According to HSEsol, the (10-10) surface of hexagonal MoHfSi [P-62m] (6.1 Å film) has a near-Fermi-level density of states (DOS, window half-width ≈ 0.2 eV) of 0.595 states/eV per atom.

According to DFT (r2SCAN), the (100) surface of tetragonal IrRuO4 [I41md] (9.5 Å film) has a near-Fermi-level density of states (DOS, window half-width ≈ 0.2 eV) of 0.597 states/eV per atom.

At the hybrid DFT (HSE06) level, the (110) surface of tetragonal IrNb8 [I4/mmm] (13.7 Å film) shows a near-Fermi-level density of states (DOS, window half-width ≈ 0.2 eV) of 0.716 states/eV per atom.

At the BEEF-vdW level, V5MnRu4 [P4/mmm] shows a near-Fermi-level density of states (DOS, window half-width ≈ 0.2 eV) of 1.400 states/eV per atom.